Pd17La2 (No. 166) by r2SCAN => real dielectric function ε_1(633 nm) -5.6, ε_2 at 633 nm 20
LaSn2Te4 (Cmcm) by r2SCAN+rVV10 => real dielectric function ε_1(633 nm) 18, ε_2 at 633 nm 19
Sn5Rh3Y2 (No. 36) by r2SCAN => real dielectric function ε_1(633 nm) 6.4, ε_2 at 633 nm 20
Pt3HfSc2 (No. 71) by r2SCAN => real dielectric function ε_1(633 nm) 1.1, ε_2 at 633 nm 20
RhInSb (F-43m) by r2SCAN => real dielectric function ε_1(633 nm) 3.3, ε_2 at 633 nm 17
Au2Ni3La (No. 191) by r2SCAN => real dielectric function ε_1(633 nm) -2.7, ε_2 at 633 nm 22
TaNiSe5 (Cmcm) by r2SCAN+rVV10 => real dielectric function ε_1(633 nm) 2.0, ε_2 at 633 nm 16
Ga4Ir4LaCa (No. 123) by r2SCAN => real dielectric function ε_1(633 nm) 0.14, ε_2 at 633 nm 18
GaPtZr (No. 189) by r2SCAN => real dielectric function ε_1(633 nm) 16, ε_2 at 633 nm 26
Al2Au3La (No. 63) by r2SCAN => real dielectric function ε_1(633 nm) 0.54, ε_2 at 633 nm 19
Sc8As3PS4 (R-3m) by r2SCAN => real dielectric function ε_1(633 nm) 5.2, ε_2 at 633 nm 5.0
Cu4AuGe (Imma) by r2SCAN => real dielectric function ε_1(633 nm) -13, ε_2 at 633 nm 13
Al3CuPt4 (No. 139) by r2SCAN => real dielectric function ε_1(633 nm) -4.4, ε_2 at 633 nm 12
PbTaTi2 (No. 123) by r2SCAN => real dielectric function ε_1(633 nm) 6.4, ε_2 at 633 nm 19
Al2Ir2NiCrTi2 (No. 115) by r2SCAN => real dielectric function ε_1(633 nm) 13, ε_2 at 633 nm 23
In4IrNiY2 (No. 38) by r2SCAN => real dielectric function ε_1(633 nm) 0.80, ε_2 at 633 nm 19
GaRh5Mg2P2 (No. 127) by r2SCAN => real dielectric function ε_1(633 nm) -0.38, ε_2 at 633 nm 14
Zr3PdO (Cmcm) by r2SCAN => real dielectric function ε_1(633 nm) -0.45, ε_2 at 633 nm 26
HfFeSi2 (Pnma) by r2SCAN => real dielectric function ε_1(633 nm) 14, ε_2 at 633 nm 32
Zn3Pd2Y2 (No. 12) by r2SCAN => real dielectric function ε_1(633 nm) -8.2, ε_2 at 633 nm 17
YIn3Te4 (R-3m) by r2SCAN+rVV10 => real dielectric function ε_1(633 nm) 14, ε_2 at 633 nm 7.8
Zn4Cr (No. 87) by r2SCAN => real dielectric function ε_1(633 nm) -7.2, ε_2 at 633 nm 21
Ni3RhGa4 (R3) by r2SCAN => real dielectric function ε_1(633 nm) 2.7, ε_2 at 633 nm 19
Al3Sr2Si (No. 166) by r2SCAN => real dielectric function ε_1(633 nm) -8.6, ε_2 at 633 nm 22